With GGA-PBEsol, we obtain for the (010) surface plane of D011 NiAl₃ (3.7 Å thick film) a workfunction of 4.17 eV.
Calculations on GaSb [I4̄m2] with PET-MAD-S 1.6 (machine-learned potential) yield a mean atomic volume of 23.4 Å³ per atom.